[r2SCAN+rVV10] Ba6Po5Se (C2/m): volume = 44.0 Å³/atom
[r2SCAN+rVV10] Ag2BiAsTe4 (P2/m, No. 10): volume = 27.2 Å³/atom
[DFT (r2SCAN)] Mg5NiPt6 (Immm, No. 71): volume = 15.0 Å³/atom
[DFT (r2SCAN)] ordered Sr0.5Ca0.5Pd (Amm2, No. 38): volume = 25.2 Å³/atom
[DFT (r2SCAN)] Sr6Ca3Ir (Cmcm, No. 63): volume = 46.7 Å³/atom
[r2SCAN+rVV10] Rb5PSe4Cl2 (Amm2): volume = 35.9 Å³/atom
[DFT (r2SCAN)] MnRuAl2 (P4/mmm, No. 123): volume = 13.7 Å³/atom
[DFT (r2SCAN)] Ba2Ga3Ge (Pmm2): volume = 28.3 Å³/atom
[DFT (r2SCAN)] MgRhIrSn (F-43m, No. 216): volume = 15.6 Å³/atom
[DFT (r2SCAN)] Sc5N4 (R-3m): volume = 12.9 Å³/atom
[r2SCAN+rVV10] Ag2Pb2US6 (C2/m, No. 12): volume = 25.1 Å³/atom
[r2SCAN+U] PbIn2NpCl8 (P2/m, No. 10): volume = 34.4 Å³/atom
[DFT (r2SCAN)] K2PuPd3H12 (R-3m, No. 166): volume = 11.5 Å³/atom
[DFT (r2SCAN)] La12Pd5Sn (Immm, No. 71): volume = 30.9 Å³/atom
[r2SCAN+rVV10] RbAgPtCl6 (P312): volume = 29.5 Å³/atom
[DFT (r2SCAN)] Y6Cu2Al (Immm, No. 71): volume = 26.1 Å³/atom